Computed values

| Compound | Symmetry | System | Method | Formation energy [eV] |
|---|---|---|---|---|
| CaSr₉Si₆ | C2/m, No. 12 | neutral Sr vacancy (site 1 of 3), 32-atom cell, from the pure elements | PBEsol | 1.57 |
| MgRh2Si | Fm-3m | neutral Si-on-Mg antisite, 32-atom cell, from the pure elements | r2SCAN | 0.64 |